| Crystal | Case | Theory | Remark | Result |
|---|---|---|---|---|
| gas-phase reaction Hf(NEtMe)(OMe)3 → Hf(NHMe)(OMe)3 + C2H4 | - | ωB97M-V//PBE0-D3(BJ) | not checked against measurements | reaction Gibbs free energy at 500 K and 1 bar -3 kJ/mol; reaction Gibbs free energy at 700 K and 1 bar -38 kJ/mol |
| C2H2* → CHC* + H* on Al/Cu-terminated θ-CuAl2(101) | - | rev-vdW-DF2 | - | d(C–H) at the transition state for the bond being cleaved 1.89 angstrom; rigid-slab imaginary frequency at the first-order saddle point, given as a positive number 724 cm⁻¹; Bader charge on the adsorbate in the transition state (net) -1.83 e; zero-point energy correction to the forward activation energy -0.20 eV |
| gaseous PbCl3 | name: lead trichloride | binary-encounter-Bethe (BEB) theory on G0W0 levels//ωB97X-D3(BJ) | not checked against measurements; too low, as an outer core shell is left out | total electron ionization cross section at 100 eV 13.5 Å²; total electron ionization cross section at 200 eV 10.2 Å²; total electron ionization cross section at 500 eV 5.70 Å²; total electron ionization cross section at 1000 eV 3.39 Å² |
| clean (-111) face of HfO2 in the monoclinic phase | W atom (in F4W; bonded to 4 F, and to 2 O of the surface) of the adsorbed product of the step WF5* → WF4* + F* (earlier: WF6 dissociates at its bond to F), coverage = 0.76/nm2 | HSE06 ΔSCF on r2SCAN+rVV10 geometries | its lab check passed, but had no case like this; its calibration, in a metal, may not carry over; the product may have lower forms; less sure, as electrons probably drifted into a level that the hole pulls down; less sure for a transition metal in a compound | binding energy E_b of the tungsten 4f7/2 level with respect to the vacuum level of the surface without adsorbates (calibrated to one measured line) 42.14 eV |
| α-cristobalite SiO2(101) slab with 4.9 single Si–OH groups per square nanometer of surface | reaction In-O-H* + Sn(NMe2)4 → In-O-Sn(NMe2)3* + HNMe2 (next cycle's ligand exchange; following O-H* + InMe3 → O-InMe2* + CH4 and then O-InMe2* + H2O → O-InMe(OH)* + CH4 and then O-InMe(OH)* + H2O → O-In(OH)2* + CH4; the grafted In is bonded to one O and one OH of the surface), cell area 1.63 nm² | r2SCAN+rVV10 | the starting surface has a lower form | ΔZPE‡ relative to the adsorbed pre-reaction complex -0.11 eV; ΔE_ZPE of the TS, referenced to infinitely separated reactants -0.05 eV; zero-point energy correction to the adsorption energy before reaction 0.06 eV; zero-point vibrational energy (ZPVE) correction to the energy of reaction, from separated reactants to separated products 0.02 eV |
| a-GaZnO (Ga:Zn = 5:1) | Ga atom (neighbours O at 1.92, 1.95, 2.06 and 2.09 Å; H at 1.54 Å; nearest metal Ga at 3.02 Å; 1.54 Å from the defect) at an O vacancy holding one H (charge -1; as H on metal; the missing O was bonded to 3 Ga; nearest metals Ga at 1.6 Å, Ga at 1.7 Å, Ga at 2.1 Å, Ga at 3.2 Å and Ga at 3.6 Å) | LAK ΔSCF on r2SCAN geometries | not checked against measurements; a learned potential made the glass; metals trap two of the electrons; without the cell's charged background, about 0.2 eV higher per unit of positive charge | core-electron binding energy shift ΔCEBE of Ga 2p from the Ga mean in the defect-free film -0.38 eV |
| oxygen vacancy near the GeO2/Ge(111) interface | 1.4 Å into a-GeO2 from interface 1, 2 Ge neighbors, E_F = E_VBM(Ge), O2 molecule reference | DFT-HSE06 | one site in one model; not converged with the cell's size; not checked against measurements | E^f (q = +1) 4.51 eV |
| oxygen-vacancy–nitrogen complex near the interface of an amorphous ZrO2 film on amorphous Al2O3 | at a depth of 0.1 Å in amorphous Al2O3 from interface 1 | DFT-r2SCAN | one site in one model; the glass itself may hold the carrier; a nearby site is lower; a lower state of another sort isn't counted; includes a wider rearrangement of the stack; an unsure charge correction; the same calculation in HSE06 missed its lab check | (+4/+2) charge transition level above the a-ZrO2 VBM 0.22 eV |
| bare Cu(100) | ordered monolayer of the amine C6H7N (R-NH2 → RNH2*, R = phenyl) | r2SCAN+rVV10 on rev-vdW-DF2 geometries | this kind of calculation missed its lab check; at one density or more, not every molecule is bonded to the surface | SAM packing density with the lowest energy per adsorbate (3.94 vs 4.51 vs 5.26) 3.94 molecules/nm² |
| Si(100)-(2×1):F with one F per dimer atom | etch step (*Si)SnF3 → *SiF + SnF2(g) (SnF2 leaving; once the site has reacted with 2 F2; Sn in place of the reacting Si atom), cell area 1.18 nm² | HSE06-D3(BJ)//r2SCAN+rVV10 | r2SCAN+rVV10 missed its lab check on desorption; may include the relief of strain in an etched pit | reaction energy ΔE with the products at infinite separation 0.15 eV; energy required to desorb the volatile reaction product 0.96 eV |
| gaseous Cr(acac)3 | name: tris(acetylacetonato)chromium | PBE0-D3(BJ)//ωB97X-D3(BJ) | not checked against measurements; a ground state's spin is unsure; this method's vertical and adiabatic electronic energies are in an impossible order, so at least one is poor | AEA 0.29 eV |
| polar orthorhombic (Pca21) Hf0.75Zr0.25O2 with Ca on 3.12% of the cation sites and compensating vacancies on 1.56% of the O sites | σ = 0, single SQS configuration, Hf23Zr8CaO63 | DFT (LDA) | not checked against measurements | ε_∞ (mean) 5.18 |